[HISS] L10 MnAl, +1% uniaxial strain along [100] (remark: doubtful): elastic strain energy = 0.916 meV atom⁻¹, stress along the uniaxial loading direction (positive for tension) = 1.645 GPa
[PBEsol] orthorhombic FeSeS (Pmn2_1), +2.25% shear strain between [010] and [001]: elastic strain energy = 3.273 meV atom⁻¹, σ_shear = 3.241 GPa
[PET-MAD-S 1.6 (machine-learned potential)] In4P3As (P3m1), +2.4% uniaxial strain along [0001]: elastic strain energy = 4.970 meV atom⁻¹, stress along the uniaxial loading direction (positive for tension) = 2.551 GPa
[HSE06] NaCl-type InTe, +2.4% biaxial strain in the (111) plane (remark: doubtful): elastic strain energy = 5.274 meV atom⁻¹
[HSE06] orthorhombic Sn2Si2CGe3 (Amm2), -4.5% uniaxial strain along [001], other dimensions held: elastic strain energy = 18.33 meV atom⁻¹, stress along the uniaxial loading direction (positive for tension) = -6.019 GPa
[PET-MAD-S 1.6+D3(BJ) (machine-learned potential)] CdI2-type HfSe2, -0.5% uniaxial strain along [11-20]: elastic strain energy = 0.220 meV atom⁻¹, stress along the uniaxial loading direction (positive for tension) = -0.566 GPa
[MACE-MPA-0 (machine-learned potential)] YCuMnGe2 (I-4m2), -0.75% uniaxial strain along [110]: elastic strain energy = 0.398 meV atom⁻¹, stress along the uniaxial loading direction (positive for tension) = -0.977 GPa
[r2SCAN+D3(BJ)] monoclinic MgPb2I6 (C2/m), +1.5% uniaxial strain along [010]: elastic strain energy = 0.713 meV atom⁻¹, stress along the uniaxial loading direction (positive for tension) = 0.365 GPa
[r2SCAN] In5AlP4Sb2 (P3m1), -0.75% uniaxial strain along [1-100]: elastic strain energy = 0.209 meV atom⁻¹, stress along the uniaxial loading direction (positive for tension) = -0.462 GPa
[r2SCAN-L] wolframite-type ScNbO4, +3% biaxial strain in the (001) plane, other dimensions held: elastic strain energy = 23.28 meV atom⁻¹, ⟨σ∥⟩ (tension positive) = 10.66 GPa
[PET-OMAD-S (machine-learned potential)] MgZn2SSe2 (I-4m2), +1% biaxial strain in the (100) plane: elastic strain energy = 1.554 meV atom⁻¹, ⟨σ∥⟩ (tension positive) = 1.097 GPa
[MS2] trigonal Al2BAs3 (P3m1), -1% uniaxial strain along [0001]: elastic strain energy = 1.116 meV atom⁻¹, stress along the uniaxial loading direction (positive for tension) = -1.891 GPa